Computed values

compound; case; method; remark; calculated mean energy of the second-lowest majority-spin Mo d level in the gap (above the valence band edge) [eV]; calculated bottom of the second-lowest majority-spin Mo d level in the gap (above the valence band edge) [eV]; calculated top of the second-lowest majority-spin Mo d level in the gap (above the valence band edge) [eV]; filling of the second-lowest majority-spin Mo d level in the gap [%]; share on Mo of the second-lowest majority-spin Mo d level in the gap [%]
heavily doped β-Ga2O3 (C2/m) in which Mo occupies 2.5% of the Ga positions (N_Mo = 9.5×10²⁰ cm⁻³); periodically repeated neutral dopants, site with 6 O neighbors, r2SCAN lattice constants of the pristine host, no SOC; r2SCAN; not checked against measurements; 2.66; 2.62; 2.70; 100; 79
β-Ga2O3 (C2/m) with Mo on 1.67% of the Ga sites (6.3×10²⁰ cm⁻³); periodic array of neutral dopants, site beside 6 O, at the undoped r2SCAN lattice, no spin-orbit coupling; LAK on r2SCAN geometries; not checked against measurements; 2.55; 2.52; 2.59; 100; 79
P42/mnm SnO2 with [Mo_Sn] = 1.1×10²¹ cm⁻³ (4.17% of Sn sites); periodic charge-neutral doping, pristine r2SCAN lattice constants, SOC not included; LAK on r2SCAN geometries; not checked against measurements; 2.16; 2.14; 2.19; 100; 72
heavily molybdenum-doped β-Ga2O3 (C2/m) with dopants occupying 4.17% of the gallium sites (1.6×10²¹ atoms/cm³); periodically repeated neutral dopants, site with 6 O neighbors, r2SCAN lattice constants of the pristine host, no SOC; LAK on r2SCAN geometries; not checked against measurements; 2.62; 2.55; 2.67; 100; 79